DFT results

compound; symmetry; theory; energy of formation [eV per atom]
EuRh3Ge7; R-3c; PBE+U; -0.47